First-principles data

Crystal & Case & Functional & Remark & Transition level above valence band of monoclinic ZrO2 (0/-1) [eV] & Transition level below conduction band of monoclinic ZrO2 (0/-1) [eV] & Transition level above valence band of amorphous SiO2 (0/-1) [eV] & Transition level below conduction band of amorphous SiO2 (0/-1) [eV] \\
\hline
O_i near the m-ZrO2(001)/a-SiO2 interface & 4.1 Å into the amorphous SiO2 from interface 1, bonded to 2 Si at charge 0, bonded to 2 Si at charge -2 & HSE & one site in one model; a metastable level; the defect moves or rebonds away from this site; this method missed its lab check & 3.55 & 1.65 & 4.11 & 3.36 \\